Calculated properties

When carbon-site sulfur in 4H-SiC (hexagonal C site, spin moment 0 μB in charge state +2 and 1 μB in charge state +1) is calculated with HISS (remark: such barriers missed their lab check, and real ones can be far lower), the classical capture barrier from the configuration-coordinate curves (hole capture at charge +1) is 1.78 eV.
When molybdenum-site antimony in 2H-MoTe2 is calculated with DD-RSH-CAM (remark: a charge may not be stable; this method missed its lab check), the transition level above valence band (-1/-2) is 0.93 eV and the transition level below conduction band (-1/-2) is 0.21 eV.
We ran ωB97M-V//ωB97X-D3(BJ) on the dissociation of CrBr2 into CrBr and Br in the gas phase (remark: not checked against measurements) and found that its bond dissociation energy at 0 K is 3.09 eV.
When PdCu4 (space group P42/m) (r2SCAN structure) is calculated with r2SCAN with spin–orbit coupling + Boltzmann transport with a constant mean free path (remark: the same calculation in r2SCAN missed its lab check), the ordinary weak-field Hall coefficient at 295 K (negative if electron-like) (field along a) is -1.27 ×10⁻¹⁰ m³/C, the ordinary weak-field Hall coefficient at 295 K (negative if electron-like) (field along c) is 1.96 ×10⁻¹⁰ m³/C and the ordinary weak-field Hall coefficient at 295 K (negative if electron-like) (averaged over directions) is -0.194 ×10⁻¹⁰ m³/C.
When an In atom (neighbours O at 2.02, 2.11, 2.11 and 2.19 Å; nearest metal Ga at 3.07 Å; 2.5 Å from the defect) at an O vacancy (charge +2; the missing O was bonded to 3 In; nearest metals In at 2.3 Å, In at 2.5 Å, In at 2.6 Å, In at 2.6 Å and Ga at 3.5 Å) in a-InGaO (In:Ga = 3:1) is calculated with r²SCAN (remark: such values missed their lab check, which had only other elements; a learned potential made the glass), the quadrupole coupling C_Q of ¹¹⁵In is 238 MHz and the field-gradient asymmetry η is 0.78.
When wurtzite AlN with Ca on 16.7% of the cation sites and Ta on 8.33% of the cation sites (stress-free, one quasi-random Al36Ca8Ta4N48 cell, single domain) is calculated with r²SCAN (remark: not checked against measurements), the piezoelectric constant e33 is 1.57 C/m², the piezoelectric constant e31 is -0.52 C/m², the piezoelectric constant e15 is -0.37 C/m² and the piezoelectric constant e31,f of a clamped film is -1.21 C/m².
We ran rev-vdW-DF2 on atomic Si adsorbed on Si-terminated TiSi(210) (axes b < c < a) and found that its net Bader charge on the adsorbate is -0.27 e, its work function change on adsorption (one adsorbate per 0.97 nm²) is 0.09 eV and its highest harmonic wavenumber of the adsorbate is 331 cm-1.
We ran B2GP-PLYP-D3(BJ)//ωB97X-D3(BJ) on dissociative electron attachment to gas-phase SiHClBr2 yielding Br⁻ and SiHClBr (remark: not checked against measurements) and found that its thermochemical threshold energy at 0 K is 0.64 eV.
When aluminum-site boron in Al3Sc (space group Pm-3m, no. 221) is calculated with RPBE + defect scattering theory (remark: not checked against measurements), the residual resistivity in the dilute limit is 6.92 μΩ cm per at.%.
When InP:C (F-43m, N_C = 7.3×10²⁰ cm⁻³, 3.7% of P sites) (neutral dopants in a periodic supercell, lattice constants fixed at the undoped r2SCAN+rVV10 values, without SOC) is calculated with LAK on r2SCAN geometries (remark: not checked against measurements), the number of free holes per dopant is 1.
We ran PBE0-D3(BJ)//ωB97X-D3(BJ) on the gas-phase dissociative ionization e⁻ + GeH(OMe)3 → Ge(OMe)3 + H⁺ + 2 e⁻ (remark: not checked against measurements) and found that its thermochemical threshold energy at 0 K is 16.95 eV.
When t-ZrO2:Sb (P42/nmc) with 18.8% Sb on the cation sublattice and 4.69% charge-compensating V_O on the O sublattice (zero pressure, one Zr26Sb6O61 SQS) is calculated with LDA (remark: the same calculation in r2SCAN+rVV10 missed its lab check; the tetragonal cell is distorted, and is tetragonal only on average), the mean static permittivity (at fixed strain) is 35.3, the lowest principal static permittivity (at fixed strain) is 26.3, the middle principal static permittivity (at fixed strain) is 36.3 and the highest principal static permittivity (at fixed strain) is 43.3.
When gaseous Os(OH)4⁻ (quartet, anion of: tetrahydroxoosmium) is calculated with ωB97X-D3(BJ), the Hirshfeld charge on the Os atom is 0.21 e, the Hirshfeld charge on each hydroxo ligand is -0.30 e, the Hirshfeld spin population on the Os atom is 2.41 and the Hirshfeld spin population on each hydroxo ligand is 0.15.
When the reaction Si-N + HBr → Si-Br + H-N of one molecule with one Si-N bond in amorphous SiN:H network in which H makes up 20% of the atoms (Si44N62H26 cell) (at one 1.74 Å bond picked for a low transition state, with the attacked Si bonded to 4 N, and the leaving N to 1 H and 2 Si at angles of 115° and 124° to the bond, in the product) is calculated with r2SCAN+rVV10 (remark: the glass is a bond-switching model; the molecule falls apart with no barrier; the attacked bond doesn't fully break), the distance from the attacked Si to the leaving N is 1.96 Å, the distance from the attacked Si to the molecule's Br is 2.53 Å, the distance from the molecule's Br to the transferred H is 2.52 Å and the distance from the leaving N to the transferred H is 1.03 Å.
When the gas-phase ion-pair formation e⁻ + SiCl(NMe2) → Si(NMe2)⁺ + Cl⁻ + e⁻ is calculated with B2GP-PLYP-D3(BJ)//ωB97X-D3(BJ) (remark: not checked against measurements), the thermochemical threshold energy at 0 K is 7.29 eV.
We ran rev-vdW-DF2 on the reaction MoCp(CO)2(NO)(g) + 4/9 (CH3)2NNH2(g) → Mo(s) + 5/6 CpH(g) + 4/9 CH3NCH2(g) + 3/2 CO2(g) + 4/3 HCN(g) + 1/18 N2(g) (remark: this method missed its lab check, putting depositions too far uphill) and found that its electronic reaction energy is 0.45 eV, its reaction free energy with each gas at 1 bar (200 °C) is -1.59 eV, its reaction free energy with each gas at 1 bar (300 °C) is -1.97 eV and its reaction free energy with each gas at 1 bar (400 °C) is -2.36 eV.
When the reaction AlMe3 → AlMe2* + Me* (dissociative adsorption) on clean Rh(111) (0.99 nm² surface cell) is calculated with RPBE//r2SCAN+rVV10 (remark: r2SCAN+rVV10 missed its lab check on barriers; its electronic state is in doubt; r2SCAN+rVV10's magnetism here may be an artefact), the activation barrier (from the adsorbed state) is 0.03 eV, the transition-state energy (relative to the separated reactants) is -0.78 eV and the reverse barrier is -0.01 eV.
We ran HSE06 on r2SCAN geometries on an In atom (with a share of the trapped electrons; neighbours O at 2.05, 2.10 and 2.24 Å; nearest metal Ga at 2.62 Å; 2.09 Å from the defect) at an O vacancy holding one H (charge -1; as H on metal; the missing O was bonded to 2 In, 1 Ga and 1 Zn; nearest metals Ga at 2.1 Å, In at 2.1 Å, Zn at 2.4 Å, In at 2.5 Å and In at 3.6 Å) in amorphous In-Ga-Zn oxide (In:Ga:Zn = 3:2:1) (remark: such values missed their lab check, which had only other elements; a learned potential made the glass; metals trap two of the electrons, and in HSE06 such forms are almost never as stable as charge +1; includes a lasting rearrangement of the glass) and found that its quadrupole coupling C_Q of ¹¹⁵In is -449 MHz and its field-gradient asymmetry η is 0.70.
When the reaction SiH2(NEt2)2 → C8H21N2Si* + H* (by C-H scission; SiH2(NEt2)2 = bis(diethylamino)silane) at a full inhibitor layer of (dimethylamino)trimethylsilane (bound by SiMe3(NMe2) → SiC5H14N* + ½ H2; 1.9 per nm²) on bare Ru(0001) (1.57 nm² cell, gas at 10 Pa) is calculated with transition-state theory on rev-vdW-DF2//r2SCAN+rVV10 (remark: not checked against measurements; an unconfirmed saddle; the inhibitors move aside, over an unknown barrier; with estimated vibrations), the Arrhenius activation energy of the reaction from the adsorbed state (250 °C) is 0.72 eV, the log10 of the rate constant of the reaction from the adsorbed state in s⁻¹ (250 °C) is 4.5, the log10 of the reverse rate constant in s⁻¹ (250 °C) is 6.8 and the log10 of the reaction probability per collision (250 °C) is -11.0.
We ran harmonic transition-state theory on RPBE//rev-vdW-DF2 on the reaction Si3H8* → SiH3SiH2* + SiH3* on Si-terminated C54-TiSi2(111) precovered with 10.3 Cl per nm² (surface cell area 1.36 nm²) (remark: the layer has a lower arrangement that the search missed; the saddle has no imaginary mode on a rigid slab; the surface itself rearranges; counts from the reactant's rearranged layer; the top may be too high, as its layer is in a higher form than the reactant's; may include a further rebuilding of the surface) and found that its log10 of the reaction probability per collision from the gas (300 °C, if the layer doesn't block it) is -38.1.
We ran r²SCAN on interstitial H near Si3N4 on polar Al0.25Ga0.75N faces (1.2 Å into the Al0.25Ga0.75N from interface 1, the metal face, (0001), of Al0.25Ga0.75N against Si3N4, bonded to 1 N at charge +1, bonded to 2 Al + 1 Ga at charge -1, Fermi level at the VBM of Al0.25Ga0.75N, against H2 molecules) (remark: one site in one model; its depth differs with its charge; not checked against measurements) and found that its formation energy (charge -1) is 4.43 eV.
When the gas-phase reaction SiMeCl3 → SiCl3 + Me is calculated with CCSD(T)//PBE0-D3(BJ), the bond dissociation enthalpy at 298 K is 392.8 kJ/mol.
We ran r2SCAN+rVV10 on polar o-phase (Pca21) Hf0.75Zr0.25O2 containing uncompensated O vacancies at a site concentration of 1.56% (zero stress, single Hf24Zr8O63 SQS cell, homogeneous polarization switching with polar and spacer layers interchanged) (remark: this method missed its lab check; another path to the same state is lower; real films switch at far lower fields) and found that its intrinsic coercive field from the path's steepest slope (forward) is 17.5 MV/cm and its intrinsic coercive field from the path's steepest slope (backward) is 16.6 MV/cm.
When the reaction Ir(cyclo[CCH2CH2CHCHCH2CH2CH])(MeCp)* → Ir(MeCp)* + cyclo[CCH2CH2CHCHCH2CH2CH]* on Ir(111) precovered with 5.0 O per nm² (1.61 nm² cell) is calculated with r2SCAN+rVV10//rev-vdW-DF2 (remark: the same calculation in rev-vdW-DF2 missed its lab check on clean surfaces' barriers; only an estimate, as no saddle converged; the clean surface's cell may differ in width; the clean surface's value is doubtful), the energy of the transition state less that on the clean surface, both relative to the gas is 0.82 eV.